HSE06 hybrid DFT run on Nb9 Se2 Te16 (Cm), intermediate pair (remark: doubtful: it includes the strain energy of another functional's geometry) finished: pair binding energy (negative = bound) = 0.257 eV
HSE06 hybrid DFT run on W-Cr compound WCr2 (P6_3/mmc), (10-10)-oriented surface, 12.4 Å thick (remark: doubtful: it includes the strain energy of another functional's geometry) finished: E_surf = 3.46 J m-2
WC run on Ba2HfZrO6 (Fm-3m), neutral Hf interstitial, 40-atom cell (remark: doubtful: the moment doesn't fit the electron count, so bands are partly filled on this k-mesh) finished: M_tot per cell = 1.785 μ_B, highest spin magnetic moment among all atomic sites = 0.762 μ_B
HLE16 run on Pb2 S1 Te1 (C2/m), (001)-oriented surface, 21.5 Å thick finished: electron affinity (EA) = 3.73 eV
GGA-PBEsol run on CuNiZn2Ge (P2/m) finished: average DOS within approximately ±0.4 eV of the Fermi level = 0.281 states/eV per atom
r2SCAN+SOC run on tantalum lead sulfide Ta3PbS6 (P6_3/mcm), neutral vacancy on the Ta sublattice (site 2 of 2), 40-atom supercell, referenced to the pure elements (remark: doubtful: it includes the strain energy of another functional's geometry) finished: E_f = 4.65 eV
HSE06 hybrid DFT run on magnesium tantalum nitride Mg2TaN3 (Cmc2_1), (100)-oriented surface, 15.2 Å thick finished: average nearest-neighbor distance ⟨dNN⟩ = 1.959 Å, slab thickness between the outermost nuclei = 13.23 Å, shortest interatomic contact = 1.878 Å
WC run on Cd3 Se3 Te1 Zn1 (Pm) finished: calculated widest gap in the density of states around EF = 0.636 eV, calculated E_LUMO − E_HOMO = 0.636 eV